DFT results

compound, functional, remark, reaction threshold energy from thermochemistry at 0 K [eV]
gas-phase dissociative ionization e⁻ + Ta(OEt) → Ta + OEt⁺ (rearranged) + 2 e⁻, CCSD(T)//ωB97X-D3(BJ), "not checked against measurements; includes a large, rough spin-orbit shift; spin-contaminated; an atom's spin-orbit lowering may be too small", 10.77
gas-phase dissociative electron attachment e⁻ + CrO2H(OiPr) → CrO2(OiPr) + H⁻, r2SCAN-D4//ωB97X-D3(BJ), not checked against measurements; the double hybrid and the other functionals disagree, 1.78